Simulation summary

With r2SCAN+rVV10, we obtain for Mg2ScTaO6 [R-3] a formation energy of -3.31 eV per atom.
Calculations on RbNbSeS2 [Cmc21] with r2SCAN yield a formation energy of -1.23 eV per atom.
With r2SCAN, we obtain for RuPd2Al3 [P-3m1] a formation energy of -0.84 eV per atom.
Calculations on AlB2-type yttrium diboride with r2SCAN+rVV10 yield a formation energy of -0.65 eV per atom.
Calculations on Li2Sc2Zr2Pt5 [I4/mmm] with r2SCAN yield a formation energy of -1.02 eV per atom.
With PBEsol, we obtain for LuCoNi3P2 [Pmn21] a formation energy of -0.89 eV per atom.
With r2SCAN+U, we obtain for dilithium nickel tetrafluoride [Pbam] a formation energy of -2.79 eV per atom.
Calculations on BaCu2As2 [P-3m1] with PBEsol yield a formation energy of -0.39 eV per atom.
With r2SCAN+rVV10, we obtain for Al2TeS4 [I4/m] a formation energy of -0.87 eV per atom.
With r2SCAN+rVV10, we obtain for LiAlSnTe4 [I-4] a formation energy of -0.53 eV per atom.
Calculations on thallium(I) tungstate [C2/m] with r2SCAN yield a formation energy of -1.75 eV per atom. When Tl2WO4 (phase not stated) is measured, the formation enthalpy is -1159 kJ/mol, or -1.716 eV/atom (298 K).
With BEEF-vdW, we obtain for Sr2ZnMoN4 [P21/m] a formation energy of -0.73 eV per atom.